Computed values

compound, space group, theory, electronic DOS in a window of about ±0.2 eV centered on the Fermi energy [states/eV per atom], spin polarization P close to the Fermi level [%], maximum local spin moment [Bohr magnetons]
Br6Cs2Mo, #225, PBEsol, 0.654, 100, 1.637